Simulation summary

Formula & Case & Theory & Remark & Ground-state q_Bader(Mo) [e] & Bader charge on Mo in the core-hole state, including the charge of the hole [e] \\
\hline
half-monolayer (2×1) phase of O in triply coordinated sites on Mo(110) & surface Mo atom (bonded to O and 10 Mo, and to Cl of the adsorbate; 1.1 Å below the adsorbate-free surface's top heavy atom) beside reacted AlMe2Cl (split into CH3AlCl (on Mo and O) and CH3 (on Mo)), 0.89 nm⁻² coverage & r2SCAN on r2SCAN+rVV10 geometries & other products may be lower & 0.30 & -0.13 \\